Simulation summary

We ran PBEsol on NiInSn (space group Ima2) and found that its lowest optical phonon at the zone centre (negative if imaginary) is 95.98 cm⁻¹.
We ran SCAN on Ti2Hf2N4SO (space group Amm2) and found that its energy of formation is -1.96 eV/atom.
We ran HSE12 on Cu3V (space group Pm-3m) and found that its volume is 13.4 Å³/atom.
When HgCdC4N4Se3S (space group P1) is calculated with r2SCAN, the mean electronic relative permittivity is 3.520 and the long-wavelength refractive index (mean over directions) is 1.876.